Simulation summary

Pd3Se [P1], neutral Se vacancy, 32-atom cell, Se-rich by DFT (r2SCAN) => E<sub>f</sub> 1.49 eV
InSnSe<sub>3</sub>(001) [No. 2], 7.2 Å film by DFT (PBEsol) => ionisation energy 5.09 eV
La2OSe2 [Cmcm] by DFT-LDA => cell volume per atom 23.4 Å3/atom
Mo3S5Te, I substituting for S (site 3 of 5) in a sheet, 1 in 15 by DFT (PBEsol) (remark: doubtful) => work function 3.91 eV
Mg2LaAs2 [P-3m1], (10-11) surface, 10.0 Å film by PET-MAD-S 1.6 (machine-learned potential) => surface formation energy 1.05 J m⁻²
MgPb<sub>3</sub>S<sub>3</sub>Se(010) [No. 8], 10.2 Å film by DFT (PBEsol) => E<sub>vac</sub> − E<sub>CBM</sub> 4.00 eV
Ti3WIr2, (110) film, about 9 Å thick ({110} on the underlying cubic axes), with Rh for the outermost Ir by rev-vdW-DF2 => work function 4.60 eV
Pt<sub>2</sub>In<sub>3</sub> [No. 164], Pd<sub>Pt</sub>, 1 in 18 by DFT (PBEsol) => density of states within about 0.4 eV of the Fermi energy 0.238 states/eV per atom
BaAgCrTe<sub>3</sub> [No. 11] by DFT (PBEsol) => ΔE<sub>f</sub> -0.65 eV atom⁻¹
Pt<sub>2</sub>CuAl<sub>3</sub> [No. 115], Cd<sub>Al</sub> (next to 4 Pt), 1 in 12 by DFT (r2SCAN) => lattice parameter along the a axis 4.190 Å, c-axis lattice parameter 11.64 Å, doped-site bond distance d<sub>avg</sub>, averaged over the 4 nearest neighbours 2.680 Å, volumetric strain based on volume per atom 1.620 %
BeCN<sub>2</sub>(100) [No. 119], 14.8 Å film by hybrid DFT (HSE06) => calculated band gap 5.20 eV
SrAuP [No. 47], Te<sub>P</sub>, 12.5% Te by DFT-LDA => density of states within about 0.4 eV of the Fermi energy 0.252 states/eV per atom
TiPtGe<sub>2</sub>(010) [No. 26], 12.9 Å film by DFT (r2SCAN) => work function 4.83 eV
Zr<sub>5</sub>Ge<sub>3</sub> [No. 193], Si<sub>Ge</sub>, 1 in 12 by optB88-vdW => density of states within about 0.4 eV of the Fermi energy 0.547 states/eV per atom
Zr<sub>3</sub>Mn<sub>3</sub>Ge<sub>2</sub>Si [No. 189] by DFT (PBEsol) (remark: without LO-TO splitting) => highest optical phonon frequency at Γ 408 1/cm
Hf2Zr2S3Se5 [Pm], Ti substituting for Zr (next to 1 S and 5 Se), 1 in 4 by rVV10 => energy of substitution 0.82 eV
SrCuBiSe<sub>3</sub> [No. 2], Xe<sub>i</sub><sup>×</sup>, 36-atom cell by DD-r2SCANH => calculated largest spacing between adjacent energy levels near the Fermi level 1.362 eV, calculated gap between the highest occupied and lowest unoccupied levels 1.362 eV
Zn6S5Se [P31m], (10-10) surface, 17.2 Å film by DFT-LDA => calculated min. direct gap 1.979 eV
ilmenite-type magnesium metagermanate [No. 148], Co<sub>Mg</sub>, 1 in 8 by EV93 => net spin magnetization integrated over the cell 3.002 μ_B, largest on-site spin moment 2.617 μ_B
AcFBrI [No. 160], 2D sheet, 1 layer by HSEsol => calculated min. direct gap 4.583 eV, m<sub>h</sub>* (harmonic average over directions) 0.668 m_e
La<sub>2</sub>ZnIn [No. 123], In<sub>Zn</sub><sup>×</sup>, 32-atom cell by vdW-DF3-opt1 => density of states within about 0.4 eV of the Fermi energy 0.902 states/eV per atom
Ta<sub>12</sub>AgIr<sub>14</sub> [No. 42] by HISS => density of states within about 0.4 eV of the Fermi energy 0.484 states/eV per atom
BaRhPtIn<sub>2</sub> [No. 129] by HISS+SOC => calculated band gap 0.00 eV
SrPtGe [No. 198] by MS1 => density of states within about 0.4 eV of the Fermi energy 0.262 states/eV per atom